Calculated properties

TiRuRhAl (No. 216), hole carriers; r2SCAN with spin–orbit coupling (remark: The undoped crystal's own electrons and holes change the coefficient by 10 μV/K or more up to 10¹⁹ per cm³ at 300 K, up to 10²⁰ at 600 K and up to 10²⁰ at 900 K, and the second set's often at heavier doping and lower temperature too. Those values, of which some even have their sign reversed, hang on the gap, and on giving electrons and holes the same relaxation time. HSE06 gives these bands a gap of 0.45 eV); highest power factor over relaxation time (with a coefficient of at least 100 microvolt per K, 300 K) 7.8 ×10¹⁰ W/(m K² s); highest power factor over relaxation time (with a coefficient of at least 100 microvolt per K, 600 K) 21 ×10¹⁰ W/(m K² s); highest power factor over relaxation time (with a coefficient of at least 100 microvolt per K, 900 K) 42 ×10¹⁰ W/(m K² s)
YZnGe (No. 194); r2SCAN; plasma energy (a) 2.9 eV; plasma energy (c) 2.1 eV
NiSi3P4 (No. 121), hole carriers; HSE06 with spin–orbit coupling; highest power factor over relaxation time (300 K) 23 ×10¹⁰ W/(m K² s); highest power factor over relaxation time (600 K) 66 ×10¹⁰ W/(m K² s); highest power factor over relaxation time (900 K) 110 ×10¹⁰ W/(m K² s)
BaMg5Sb4 (No. 164), conduction-band electrons; r2SCAN with spin–orbit coupling (remark: The undoped crystal's own electrons and holes change the coefficient by 10 μV/K or more up to 10¹⁸ per cm³ at 600 K and up to 10¹⁹ at 900 K, and the second set's often at heavier doping and lower temperature too. Those values hang on the gap, and on giving electrons and holes the same relaxation time. r2SCAN usually makes a gap too narrow. HSE06 gives these bands a gap of 0.65 eV); Seebeck coefficient at 300 K (doping 1e+18 per cm³) -483 μV/K; Seebeck coefficient at 300 K (doping 1e+19 per cm³) -288 μV/K; Seebeck coefficient at 300 K (doping 1e+20 per cm³) -118 μV/K; Seebeck coefficient at 300 K (doping 1e+21 per cm³) -29 μV/K
Bi14Mo5O36 (No. 5), hole carriers; HSE06 (remark: The holes are so heavy that they may hop rather than move in bands, which the calculation assumes); Seebeck coefficient at 900 K (doping 1e+18 per cm³) 838 μV/K; Seebeck coefficient at 900 K (doping 1e+19 per cm³) 639 μV/K; Seebeck coefficient at 900 K (doping 1e+20 per cm³) 441 μV/K; Seebeck coefficient at 900 K (doping 1e+21 per cm³) 243 μV/K
SrPdF4 (No. 140), hole carriers; HSE06 with spin–orbit coupling (remark: The holes are so heavy that they may hop rather than move in bands, which the calculation assumes); Seebeck coefficient at 300 K (doping 1e+18 per cm³) 802 μV/K; Seebeck coefficient at 300 K (doping 1e+19 per cm³) 603 μV/K; Seebeck coefficient at 300 K (doping 1e+20 per cm³) 405 μV/K; Seebeck coefficient at 300 K (doping 1e+21 per cm³) 208 μV/K
Zr6N (P-31m); r2SCAN; resistivity at 300 K 90 μΩ cm
rock-salt SrO, conduction-band electrons; r2SCAN with spin–orbit coupling; Seebeck coefficient at 300 K (doping 1e+18 per cm³) -517 μV/K; Seebeck coefficient at 300 K (doping 1e+19 per cm³) -321 μV/K; Seebeck coefficient at 300 K (doping 1e+20 per cm³) -141 μV/K; Seebeck coefficient at 300 K (doping 1e+21 per cm³) -36 μV/K